With r2SCAN meta-GGA, we obtain for CaZn2Cu3 intermetallic in Cmmm (+3% uniaxial strain along [100]) a calculated E_gap of 0.0 eV. Calculations on GaAlSe3 in C2/m with HSE06@PBE yield a calculated E_gap of 1.1 eV. With DFT (PBE), we obtain for CuPt-ordered In0.5Ga0.5P in R3m (at 1.5 GPa) a calculated E_gap of 0.8 eV. As measured, In0.5Ga0.5P (CuPt-ordered, R3m) at ambient pressure has a band gap of 1.85 eV (298 K, ordered alloy, smallest gap observed). Calculations on Ni3Cu3Sn2 in Amm2 with optB88-vdW yield a calculated E_gap of 0.0 eV. Calculations on Br3La2N in Ibam (at 3 GPa) with TPSS yield a calculated E_gap of 3.1 eV. With GW (G0W0@PBE), we obtain for 2H-tungsten diselenide (+4.5% shear strain between [1-100] and [0001]) a calculated E_gap of 1.3 eV. When unstrained WSe2 (2H, P63/mmc) is measured, the band gap is 1.2 eV (bulk, indirect). With HSE06@PBE, we obtain for GeMg2O6Si in Cc (+2.4% uniaxial strain along [010]) a calculated E_gap of 5.5 eV. With DFT (PBEsol), we obtain for wurtzite cadmium oxide in P6_3mc a calculated E_gap of 0.0 eV. Experiment gives CdO (Fm-3m) an optical gap of 2.3 eV (direct).